Simulation summary

- Am1 P1 (110) surface (No. 225), 6.0-Å-thick slab: HSE06 hybrid DFT computed Eg 0.0 eV
- HgGa2Po4 (I-42m), (101) surface, 5.5 Å film: HSE06 hybrid DFT computed Eg 1.7 eV
- B6 Ca1 Cr1 V1 (No. 44): DFT (PBEsol) computed Eg 0.0 eV
- BaMnN3 (Cmcm), (100) surface, 8.3 Å film: HSE03 computed Eg 0.0 eV